Simulation summary

derived from G0W0@HSE06 gives BiCa<sub>2</sub>F [Cmcm] a G₀W₀ quasiparticle gap opening relative to HSE06 of 0.46 eV.